Computed values

LAK on r²SCAN geometries predicts that an O atom (bonded to 1 In, 1 Ga and 1 Zn; 2.95 Å from the defect) at an O vacancy (charge 0; the missing O was bonded to 1 In, 1 Ga and 1 Zn; nearest metals In at 1.5 Å, Zn at 1.7 Å, Ga at 2.7 Å, Zn at 2.9 Å and Zn at 3.5 Å) in amorphous InGaZnO4 of low density (4.75 g/cm³) (remark: such values missed their lab check; a learned potential made the glass; includes a lasting rearrangement of the glass) has a ¹⁷O quadrupole coupling C_Q (eQV_zz/h) of 3.50 MHz.
PBEsol gives the coincidence interface of Ir(111) with Ti(0001) (matched at 16:13 surface cells, rotated by 13.9°, Ti strained by 2.7% and 2.7%) (remark: the same calculation in r2SCAN missed its lab check; an idealized interface; its electronic or magnetic state is unsure; the interface's composition is only metastable) an adhesion work of 5.84 J/m^2.
DD-r²SCAN gives a complex of Mg substituting for Al and a vacant N site in wurtzite aluminium nitride [P6₃mc] (in its lowest form at each charge) (remark: not checked against measurements) a P_min (q = +2, E_F at VBM), lowest principal value of the elastic dipole tensor P_ij (P > 0 for expansion) of 9.1 eV, an intermediate principal component of the defect elastic dipole in charge state +2, Fermi energy at the valence-band maximum, positive for a defect that expands the host of 11.8 eV and a P_max(q = +2, E_F = E_VBM), largest eigenvalue of the elastic dipole tensor (positive = expansion) of 22.8 eV.
PBEsol ΔSCF on r²SCAN+rVV10 geometries gives a surface Al atom (bonded to 6 Ru and 3 Al, and to C and Co of the adsorbate; 0.1 Å below the adsorbate-free surface's top heavy atom) beside intact adsorbed dicobalt hexacarbonyl tert-butylacetylene on clean RuAl(110) (coverage 1.00 per nm²) (remark: its lab check passed, but had no case like this; its calibration, in a metal, may not carry over; at best metastable, as a reacted form is lower) a BE(Al 2p3/2) relative to the Fermi edge with single-line experimental calibration of 72.07 eV.
PBEsol on r²SCAN+rVV10 geometries predicts that (Y, F) co-substituted perovskite CaTiO₃ (1 Y on Ti sites and 1 F on O sites per 8 formula units) (lowest arrangement found, stress-free, space group P1, pseudocubic axes a ≤ b ≤ c) (remark: not checked against measurements) has a mean Ca Born charge Z* parallel to a of 2.43 e, an average Ca Born charge Z* parallel to b of 2.43 e, a mean Born effective charge Z*_cc of Ca of 2.47 e, a mean Ti Born charge Z* parallel to a of 6.22 e, an average Ti Born charge Z* parallel to b of 6.15 e and a mean Born effective charge Z*_cc of Ti of 5.94 e.
HSE06 gives Ga-vacancy defect near the interface of a pseudomorphically strained Al₀.₅Ga₀.₅N epilayer on GaN(0001) (6.0 Å into the Al0.5Ga0.5N from interface 2, the N face, (000-1), of GaN against Al0.5Ga0.5N, at a site bonded to 4 N) (remark: one site in one model) a total spin moment in charge state -1 of 2 μB, a nearest N–N spacing across the vacancy for q = -1 of 3.47 Å and a largest Hirshfeld atomic magnetic moment, on N, in charge state -1 of 0.72 μB.
B2GP-PLYP-D3(BJ)//ωB97X-D3(BJ) predicts that the gas-phase dissociative electron attachment e⁻ + AlH2(tBu) → AlH(tBu)⁻ + H (remark: not checked against measurements) has a thermodynamic threshold energy at 0 K of 2.46 eV.
r²SCAN on r²SCAN+rVV10 geometries gives a surface Mo atom (bonded to H and 10 Mo; level with the adsorbate-free surface's top heavy atom; one of 6 alike) beside reacted AsH3 (split into As (on Mo) and 3 × H (on Mo)) on uncovered (110) face of molybdenum (coverage 0.89 per nm²) (remark: other products may be lower) a net Bader charge of the molybdenum atom in the ground state of 0.12 e, a Bader atomic charge q(Mo) in the core-hole final state, hole charge counted of -0.32 e and a spread of the Mo 3d5/2 initial-state shifts across like atoms (highest minus lowest) of 0.09 eV.